Simulation summary

Calculations on MgZnO₂ (Pmc2₁) (-0.8% [100] uniaxial strain) with r2SCAN yield an electron effective mass m* of 0.30 m_0. With vdW-DF-C09, we obtain for WMo3Se3Te5 (P3m1) an electron effective mass m* of 0.70 m_0. With SCAN, we obtain for BaPbHf₂O₆ (Pmm2) an electron effective mass m* of 0.93 m_0. With optB88-vdW, we obtain for TiO2(B) (C2/m) an electron effective mass m* of 1.95 m_0. When TiO2 (anatase, I41/amd) is measured, the electron mass is 1 m_e (smallest effective mass, slightly oxygen-deficient). With PBE, we obtain for ZnTe ((001) plane strained biaxially by +2.4%) an electron effective mass m* of 0.07 m_0. In the lab, unstrained ZnTe (F-43m) shows an electron mass of 0.124 m_e. Calculations on Cd₄S₃Te (Amm2) ((010) plane strained biaxially by +2%) with PBE (remark: doubtful: the gap is so narrow that the bands may be inverted) yield an electron effective mass m* of 0.08 m_0. With PBEsol, we obtain for K₄AgAuBi₂ (C2/m) ((100) plane strained biaxially by -0.5%) an electron effective mass m* of 0.29 m_0. With LDA, we obtain for ZrSiC2 (P3m1) (remark: doubtful) an electron effective mass m* of 0.78 m_0. With LDA, we obtain for SbFeO₂F₂ (C2/c) ((100) plane strained biaxially by +1%) (remark: doubtful) an electron effective mass m* of 5.89 m_0. With r2SCAN+rVV10, we obtain for a sheet of MnBiSbTe4 (+3.6% biaxial strain in its plane) an electron effective mass m* of 0.11 m_0. With PBEsol, we obtain for MgCdAl₄O₈ (F4̄3m) an electron effective mass m* of 0.34 m_0. With SCAN, we obtain for GeSiO4 (F-43m) (on the lattice of SnSiO4) an electron effective mass m* of 0.38 m_0. Calculations on Na₂TaNbO₆ (R3) ((0001) plane strained biaxially by +1%) with AM05 yield an electron effective mass m* of 0.69 m_0. With LDA, we obtain for NaBrF (I4/mmm) an electron effective mass m* of 0.59 m_0. Calculations on Mg2ZnO3 (P-3m1) (+0.5% biaxial strain in the (11-20) plane) with PBEsol+D3 yield an electron effective mass m* of 0.30 m_0. Calculations on MgZn₇O₈ (Pm) (ε_biax = +1.6% in the (010) plane, all other strains zero) with PBE yield an electron effective mass m* of 0.17 m_0.